Computed values

[HSE06] TaSn2 in P3112, neutral O interstitial, 27-atom cell: density of states within about 0.4 eV of the Fermi level = 0.314 states/eV per atom
[PBEsol] CsCu₄S₃ in P4/mmm, neutral copper monovacancy, 32-atom supercell, elemental reference states: formation energy = 0.35 eV
[PET-OMat-S (machine-learned potential)] Y₃Fe₄Ga₄ in I-43m: longitudinal speed of sound in a polycrystal = 4.461 km/s, transverse speed of sound in a polycrystal = 2.375 km/s, elastic Debye temperature = 300.7 K
[r2SCAN+D3(BJ)-ATM] MoSSe in Pnnm, Br substituting for Se, 1 in 8 (remark: doubtful: the cell isn't fully relaxed): net spin moment of the cell = 0.243 μB, largest spin moment on one atom = 0.094 μB
[HSE06] Mn₃Fe₃Ge₂ in P-6m2, neutral boron interstitial, 24-atom supercell, elemental reference states (remark: doubtful: it includes the strain energy of another functional's geometry): formation energy = 1.03 eV
[HSE06] AuAgIn₄ in P4/mmm, platinum substituting for silver, 1 out of 4: substitution energy = -1.77 eV
[PBEsol] ordered Cd₀.₈Hg₀.₂Se₀.₂Te₀.₈ in P1: formation energy = -0.36 eV per atom
[PET-MAD-S 1.6 (machine-learned potential)] Ag₅AuGe₂ in Amm2: transverse speed of sound in a polycrystal = 1.121 km/s, elastic Debye temperature = 146.5 K